DFT results

* CsRbGeCl4 (#107), -1% [110] uniaxial strain: r2SCAN lowest ω_opt(Γ) (< 0 if imaginary) -112.8 1/cm
* Pd4S (#114), +2.4% [100] uniaxial strain: PBEsol (remark: without LO-TO splitting) top zone-centre optical mode 320 1/cm
* ordered Mg0.75Hg0.25Se (#166): LDA volume per atom 20.9 Å³ per atom
* InAsS (P21/m), +1.6% uniaxial strain along [100]: HSE06 computed E_gap 0.00 eV
* Sc2In2AlN5 (R3m), at 2 GPa: r2SCAN+D3(BJ)-ATM average high-frequency dielectric constant 7.591, static refractive index n(0) averaged over directions 2.755, birefringence n∥ − n⊥ relative to the optic axis -0.029
* YCo2SiAs (#107): HISS DOS near EF (about ±0.2 eV) 0.275 states/eV per atom, spin polarization near the Fermi level -0.53 %, maximum atom-resolved spin moment 1.006 μ_B
* ZrPd3 (#139), same cell size and shape as TaPd3: r2SCAN intrinsic resistivity at 300 K 8.0 μΩ cm
* ordered In0.8Al0.2Sb0.6P0.4 (#8), ε_biax = +0.5% in the (001) plane: r2SCAN (remark: without LO-TO splitting) top zone-centre optical mode 403 1/cm